Tl2HSBr in P4mm, #99 by LDA => effective mass of electrons 0.22 m_0
Mg2ZrO4 in C2/m, #12 by PBEsol+U => calculated Eg 3.87 eV
ordered CdTe0.75Se0.25 in Amm2, #38 by LDA (remark: doubtful: it includes the strain energy of another functional's geometry) => formation energy -0.31 eV per atom
ZrSe in P4/nmm by r2SCAN (remark: doubtful) => mean magnitude of the group velocity on the Fermi surface 2.929 10⁵ m/s
Ag3As11 in Cm, +1% biaxial strain in the (001) plane by HSE06 => atomic volume 25.6 Å^3/atom
Mg2ScSn in P4/mmm, #123 by HISS => θD^el 407.4 K
stannite Cu2HgSnTe4, +1.5% biaxial strain parallel to (001) by PBEsol => atomic volume 29.8 Å^3/atom
RuAl7 in Pmmm, #47 by LDA => DOS within ~0.2 eV of EF 0.401 states/eV per atom